Q: What does DFT (r2SCAN) give for C2NbTa2 [C2/c]?
A: The states at Fermi level with spin-orbit coupling is 0.34 per eV per atom and the cohesive energy with spin-orbit coupling is 7.98 eV/atom.

Task: estimate the DFT (r2SCAN) result for Al3Au5La2 [Ibam].
Answer: resistivity times mean free path along worst axis 28.7 ×10⁻¹⁶ Ω m²

Q: What does r2SCAN shifted to the HSE06 gap give for Sn2Ge2O7 [P-1]?
A: The onset of direct absorption at 1 per μm is 3.30 eV, the calculated onset above band gap is 0.21 eV, the onset of direct absorption at 10 per μm is 3.86 eV, the direct absorption at 589 nm is 0.00 per μm and the efficiency of an ideal solar cell 0.5 μm thick by direct absorption is 2.4 %.

Q: What does r2SCAN+rVV10 give for Br6CsLi2Pu [R3]?
A: The formation energy is -1.85 eV/atom.

Q: What does DFT (r2SCAN) give for AgO6TeZr [C2/c]?
A: The elastic constant (C44) is 19.3 GPa, the elastic constant (C55) is 32.9 GPa, the elastic constant (C66) is 48.3 GPa, the elastic constant (C15) is 8.7 GPa, the elastic constant (C25) is 5.7 GPa and the elastic constant (C35) is 19.5 GPa.

Q: What does hybrid DFT (HSE06) give for CaFeNi2O12P3 [Imma]?
A: The calculated least direct gap is 3.42 eV.

Task: estimate the r2SCAN shifted to the HSE06 gap result for CrN4NdY [P2_1/m] (remark: 4f levels left out).
Answer: calculated onset above band gap 0.45 eV, onset of direct absorption at 10 per μm 2.94 eV, direct absorption at 589 nm 0.00 per μm and efficiency of an ideal solar cell 0.5 μm thick by direct absorption 8.4 %

Task: estimate the DFT (r2SCAN) result for MgZrNi2Bi2 [I-42d].
Answer: formation energy -0.41 eV/atom

Q: What does r2SCAN+U give for MnNiO8Se2 [P-3m1]?
A: The volume is 12.8 Å³/atom.

Q: What does DFT (r2SCAN) give for Y3Co2Ge7 [Cmmm]?
A: The resistivity times mean free path along worst axis is 39.0 ×10⁻¹⁶ Ω m².

Task: estimate the DFT (r2SCAN) result for B4Ru4Sm [I4_1/acd].
Answer: mean Bader charge (Sm) 1.64 e, mean Bader charge (Ru) -0.16 e and mean Bader charge (B) -0.25 e

Q: What does r2SCAN+U give for Mn5O8Sn [C2]?
A: The electrons per atom (filled shells, O 2p) is 5.1 and the band centre from the valence band top (filled shells, O 2p) is -4.43 eV.